DFT results

DD-RSH-CAM gives Rh on In's site in InAlP2 (P-4m2) (remark: a charge may not be stable) an upper limit of the stable charge-state range of 2 e. r2SCAN with HSE06 band edges gives the aluminum interstitial in cubic ordered Mg0.125Zn0.875Se (F-43m, no. 216) (an ordered alloy) (remark: a lower state may be missing; the guest may have taken a host atom's site; a further charge may be stable) an upper limit of the stable charge-state range of 3 e and a lower end of the stable charge-state range of 1 e.